r2SCAN predicts that the C-H pair (C_{As}–H_{i}) in cubic aluminium arsenide (charge -2, C2v symmetry, local vibrational mode: the 7th highest of 14, mostly of atoms other than the defect's H and C) (remark: may lie within the host's longitudinal optical band) has a ν_harm of 423 cm⁻¹.

HSE06 on r2SCAN geometries predicts that an O atom (bonded to 2 In, 1 Ga and 1 Zn; 2.89 Å from the defect) at an O vacancy with one H 3.6 Å away (charge -1; as H on metal; the missing O was bonded to 2 In and 2 Zn; the metals nearest to the vacant site are In at 1.8 Å, In at 2.1 Å, Zn at 2.3 Å, Zn at 2.4 Å and In at 3.5 Å) in amorphous mixed oxide of indium, gallium and zinc in the atomic proportions 1:1:4 (remark: such values missed their lab check; a learned potential made the glass; it may ionize in a larger cell; metals trap two of the electrons, and in HSE06 such forms are almost never as stable as charge +1) has a ¹⁷O quadrupole coupling constant (C_Q) of -1.84 MHz.

HSE06 gives an Ag atom occupying a Zr lattice site in monoclinic zirconium(IV) oxide [P21/c, monoclinic] (net spin 1 μB at charge 0 and 0 μB at charge -1) (remark: one charge is never the lowest (negative U); the same atoms are lower as another defect) an ε(0/1−) − E_v of 1.08 eV and an E_c − ε(0/1−) of 4.21 eV.

HISS predicts that near-interface V_O in a Hf0.5Zr0.5O2/SiO2/Si(001) heterostructure (1.6 Å into the amorphous SiO2 from interface 2, the first interface of SiO2 with Hf0.5Zr0.5O2, at a site bonded to 2 Si, Fermi level at the VBM of Si, against O2 molecules) (remark: one site in one model; not checked against measurements) has a defect formation energy in charge state 0 of 5.50 eV.

HSE06 on r2SCAN geometries predicts that a Zn atom (neighbours O at 1.96, 2.04, 2.10 and 2.30 Å; H at 1.68 Å; nearest metal Zn at 2.67 Å; 1.68 Å from the defect) at interstitial H (charge -1; as H on metal; nearest metals Zn at 1.7 Å, Zn at 1.8 Å, Zn at 2.8 Å, Zn at 3.3 Å and Zn at 3.4 Å) in gallium zinc oxide (amorphous, 1 Ga per 5 Zn) (remark: such values missed their lab check; a learned potential made the glass; usually not the lowest form at this charge) has an electric quadrupole interaction constant C_Q(⁶⁷Zn) of -20.0 MHz and a quadrupolar asymmetry parameter η_Q of 0.23.

rev-vdW-DF2 predicts that SiHCl2 adsorbed on Si-terminated IrSi(011) (axes b < a < c) precovered with 8.9 Cl per nm² (1.57 nm² cell) (remark: this method missed its lab check on clean surfaces; the layer rearranges into a higher form than its reference, and a lower one may exist; an adsorbed state may be short-lived) has a formation energy (gas-phase references: HCl, SiH4, H2) of -2.04 eV and a coverage-induced change in adsorption energy from the clean surface (positive if weaker) of 1.26 eV.

binary-encounter-Bethe (BEB) theory on Hartree-Fock orbitals with an ωB97M-V threshold gives gaseous Hf(NH3) (name: amminehafnium) (remark: not checked against measurements) a total electron-impact ionization cross section Q_ion(8 eV) of 4.15 Å², a total electron-impact ionization cross section Q_ion(10 eV) of 6.60 Å², a total electron-impact ionization cross section Q_ion(12 eV) of 8.34 Å², a total electron-impact ionization cross section Q_ion(15 eV) of 10.1 Å², a total electron-impact ionization cross section Q_ion(20 eV) of 11.8 Å² and a total electron-impact ionization cross section Q_ion(30 eV) of 13.3 Å².

HSE06 gives a vanadium atom occupying a Ge lattice site in rutile germanium(IV) oxide (net spin 1 μB at charge 0 and 2 μB at charge -1) (remark: such values missed their lab check) a relaxation energy in charge state 0, from the equilibrium geometry of charge state -1 of 0.89 eV, a Huang–Rhys factor for lattice relaxation after the charge-state change -1 → 0, evaluated in charge state 0 of 11, an effective vibrational quantum ħΩ at charge 0 along the generalized coordinate Q between charge states 0 and -1 of 80 meV, a relaxation energy in charge state -1, from the equilibrium geometry of charge state 0 of 0.89 eV, a Huang–Rhys factor for lattice relaxation after the charge-state change 0 → -1, evaluated in charge state -1 of 11 and an effective vibrational quantum ħΩ at charge -1 along the generalized coordinate Q between charge states 0 and -1 of 79 meV.